{"compound": "amorphous oxide with a metal composition of In:Ga:Zn = 1:4:1", "system": "Ga atom (neighbours O at 1.83, 1.85, 1.89 and 1.94 Å; nearest metal Ga at 3.13 Å; 4.45 Å from the defect) at an O vacancy (charge +1; the missing O was bonded to 2 Ga and 1 Zn; nearest metals Ga at 1.7 Å, Ga at 2.5 Å, Zn at 2.6 Å, Ga at 2.9 Å and Ga at 3.5 Å)", "method": "r2SCAN", "remark": "not checked against measurements; a learned potential made the glass; it may ionize in a larger cell; this method's Ga and In couplings were 30 to 70% too small in two measured radicals; the isotropic part lacks core polarization; this form is never the stable one in HSE06", "⁶⁹Ga isotropic HFC constant [MHz]": 183, "smallest-magnitude ⁶⁹Ga A-tensor principal value [MHz]": 179, "intermediate-magnitude principal component of the gallium-69 hyperfine interaction [MHz]": 179, "⁶⁹Ga hyperfine coupling Azz (largest-magnitude principal value) [MHz]": 191}
{"compound": "elementary step cyclo[C(CF3)CHC(CF3)OSiO]* → SiOC(CF3)(CHC(CF3)(O))* on the Cu(111) surface", "method": "optB88-vdW//rev-vdW-DF2", "remark": "the same calculation in rev-vdW-DF2 missed its lab check; only an estimate, as no saddle converged; the top lies below the separated reactants or products", "reaction barrier measured from the adsorbed reactant [eV]": 0.85}
{"compound": "Ir(acac)3(ads) on Ir(111) at a precoverage of 15.5 Zn nm⁻²", "system": "1.61 nm² cell, acac: acetylacetonate", "method": "RPBE//rev-vdW-DF2", "remark": "the same calculation in rev-vdW-DF2 missed its lab check on clean surfaces; the clean surface was searched harder than the layer; it binds differently on the clean surface", "ΔΔE_ads vs. clean surface (positive = weaker binding) [eV]": -1.28}
{"compound": "gas-phase dissociation Ti(SiH3)(NMe2)3⁺ (rearranged) → Ti(NMe2)3⁺ + SiH3", "method": "ωB97M-V//ωB97X-D3(BJ)", "remark": "not checked against measurements", "D(0 K) [eV]": 2.29}